- ordered Zn₀.₅Hg₀.₅AsP in C2, 1/1 superlattice: r²SCAN average distance between Zn and its 4 nearest neighbours 2.498 angstrom, average distance between Hg and its 4 nearest neighbours 2.707 angstrom